Cu(111) (clean surface), reaction pyridine → C5H4N* + H* (by C-H scission), 0.88 nm² cell; rev-vdW-DF2//r2SCAN+rVV10 (remark: r2SCAN+rVV10 missed its lab check on barriers); ETS − EIS, with the adsorbed state as initial state (IS): 1.16 eV; ETS relative to the separated reactants: 0.39 eV